According to PBEsol, tetragonal CuAgSeO4 in I-4, tetragonal (lattice parameters set to AgCuSO4 values) has an optical reflectivity at a wavelength of 589 nm of 12.34 %, a n(589 nm) of 1.979, an extinction coefficient at 589 nm of 0.394, a n(193 nm) of 1.666 and an extinction coefficient at 193 nm of 0.975.